compound; symmetry; system; functional; remark; result
In5N2As3; I-4m2, #119; -; GGA-PBEsol; -; "G_H 29.78 GPa; VRH-averaged elastic modulus E 79.18 GPa; C11 127.3 GPa; C12 52.71 GPa; C13 63.74 GPa; C33 89.25 GPa"
InSBr; Pmn21, #31; -; r2SCAN+D3(BJ); without LO-TO splitting; highest optical phonon frequency at Γ 315 cm⁻¹
Pb2HfSnO6; R3, #146; -; HSE06; -; theoretical E_g^dir 4.576 eV
GaPSe4; P-42c, #112; at p = 0.5 GPa; r2SCAN+D3(BJ); without LO-TO splitting; highest optical phonon frequency at Γ 449 cm⁻¹
CaSc2SnO6; R3, #146; -; r²SCAN; without LO-TO splitting; highest optical phonon frequency at Γ 659 cm⁻¹
MgHg5Se4Te2; P3m1; -; GGA-PBEsol; without LO-TO splitting; highest optical phonon frequency at Γ 250 cm⁻¹
LiInSSe; I212121, #24; uniaxial strain ∥ [100]: -1.5%; HISS; -; theoretical E_g^dir 3.283 eV
K2CoF2Br2; C2/m, #12; -1% (001) biaxial strain; r²SCAN; doubtful: the cells may be in different spin or electronic states, so their differences needn't come from the stated change; minimum optical phonon frequency ω_min at the Γ point (imaginary modes negative) 48.38 cm⁻¹